Calculated properties

| Crystal | System | Method | Remark | Transition level above valence band of orthorhombic Hf0.5Zr0.5O2 (-1/-2) [eV] |
|---|---|---|---|---|
| an O vacancy with 2 Al in place of Zr and Hf beside it near the interface of orthorhombic Hf0.5Zr0.5O2(100) on amorphous SiO2 | 0.7 Å into the orthorhombic Hf0.5Zr0.5O2 from interface 1 | HSE06 | one site in one model; a metastable level; includes a wider rearrangement of the stack; this method missed its lab check | 4.78 |